Simulation summary

compound; symmetry; case; theory; remark; energy of formation [eV]
monoclinic ZrGa3; #12; neutral H in an interstitial position (H_i), 32-site supercell, μ_Zr at the Zr-rich limit; LDA; doubtful: it includes the strain energy of another functional's geometry; 0.07